{"formula": "MoSb14O24", "sg": "P1", "case": "(100) surface", "xc": "DFT (r2SCAN)", "surface energy [J/m²]": 0.14}
{"formula": "ZnInAlS4", "sg": "I-4", "xc": "DFT (r2SCAN)", "electronic permittivity": 5.10, "lowest optical vibration at Γ [cm⁻¹]": 91, "highest vibration at Γ, with the longitudinal shift [cm⁻¹]": 475, "mean frequency of the polar vibrations [cm⁻¹]": 176}
{"formula": "defect chalcopyrite zinc aluminum telluride", "xc": "DFT (r2SCAN)", "formation energy [eV per atom]": -0.58}
{"formula": "double perovskite bismuth nickel manganese oxide (1 1 1̄) surface", "sg": "P2₁/c, monoclinic", "xc": "r2SCAN+rVV10", "remark": "may be polar", "surface energy [J/m²]": 1.22}
{"formula": "Co₃Ca₂O₈", "sg": "P1̄, triclinic", "xc": "r2SCAN+U", "remark": "the magnetic order is undecided", "largest atomic moment [μB]": 0.91, "magnetisation [T]": 0.08, "lead of parallel spins over the best other order [meV per magnetic atom]": -4}
{"formula": "PdPbBr₆", "sg": "C2/c, monoclinic", "xc": "DFT (r2SCAN)", "shear modulus [GPa]": 7, "Young's modulus [GPa]": 19}
{"formula": "Li2CaGeO4", "sg": "I-42m", "xc": "hybrid DFT (HSE06)", "magnetic moment [μB per atom]": 0.00}
{"formula": "GdRhIn2", "sg": "Cmcm", "xc": "DFT (r2SCAN)", "shear modulus [GPa]": 31, "Young's modulus [GPa]": 84}
{"formula": "HfSc₃O", "sg": "Pm3̄m, cubic", "xc": "DFT-PBEsol", "formation energy [eV per atom]": -1.14}
{"formula": "nickel orthovanadate (Ni₃V₂O₈)", "sg": "Cmce, orthorhombic", "xc": "r2SCAN+DMFT at 600 K with no U on the anions, paramagnetic, at long wavelengths", "long-wave refractive index by DMFT": 2.28}
{"formula": "In₂Mn₂Ge", "sg": "P3̄m1, trigonal", "xc": "DFT (r2SCAN)", "largest atomic moment [μB]": 3.66, "magnetisation [T]": 0.00, "size of the spin polarisation at Fermi level [%]": 0.00, "lead of parallel spins over the best other order [meV per magnetic atom]": -108}
{"formula": "SnBa₃Br₂", "sg": "Immm, orthorhombic", "xc": "r2SCAN+rVV10", "density [g/cm³]": 4.71, "energy above competing phases [meV/atom]": 35, "cohesive energy [eV/atom]": 3.82, "states at Fermi level [per eV per atom]": 0.14}